Crystal & Symmetry & Case & Method & Remark & Result \\
\hline
monoclinic NaAsSe$_2$ & C2/c & - & r2SCAN meta-GGA & without LO-TO splitting & top optical phonon 259 cm⁻¹ \\
tetragonal RbNaO & P4/nmm & - & PBEsol, at 300 K with vibrations & - & volume at 300 K with vibrations by PBEsol 18.36 Å³ per atom \\
monoclinic NbBr$_2$F & C2/m & - & r2SCAN meta-GGA & - & width of the clear window above the lowest plasmon 3.14 eV; width of the hyperbolic range of photon energy 1.11 eV; chroma C* 15; lightness L* 39; redness a* -1; yellowness b* -15 \\
tetragonal Na$_6$Li$_2$Hg & P4/nmm & - & r²SCAN, from the optical spectrum & - & plasma energy of the free electrons 5.21 eV \\
MoB3 & R-3m & - & r²SCAN with the coupling to phonons & - & Sommerfeld coefficient γ in r2SCAN 1.33 mJ/(mol K²) \\
orthorhombic BaVO$_3$F & Pnma & - & HSE06 hybrid DFT & - & calculated least direct gap 4.61 eV \\
monoclinic LaTaO4 & P21/c & temperature: 300 & Boltzmann equation in r²SCAN & - & mean lattice thermal conductivity in r2SCAN at 300 K 2.79 W/(m K); lattice thermal conductivity in its worst direction at 300 K by the Boltzmann equation in r2SCAN 1.83 W/(m K); ratio of the best direction's lattice thermal conductivity to the worst's at 300 K by the Boltzmann equation in r2SCAN 2.20; mean width of the phonons, as a share of their frequency, in r2SCAN at 300 K 2.8 %; share of the lattice thermal conductivity that is tunnelling between modes at 300 K by the Boltzmann equation in r2SCAN 20 % \\
trigonal Mg$_9$Se$_8$I$_2$ & P$\bar{3}$m1 & - & a fit to the RPA's screening (on r²SCAN's bands) & - & inverse range of the screening 1.21 Å⁻¹ \\